First-principles data

Co4Nb4PbSn3 in P-43m, No. 215
functional: rSCAN
remark: doubtful: it includes the strain energy of another functional's geometry
excess enthalpy over a mechanical mixture of F-43m NbCoSn and F-43m NbCoPb: 0.828 meV/atom

Co4Nb4Pb3Sn in P-43m, No. 215
functional: PW91
remark: doubtful: it includes the strain energy of another functional's geometry
excess enthalpy over a mechanical mixture of F-43m NbCoSn and F-43m NbCoPb: 0.821 meV/atom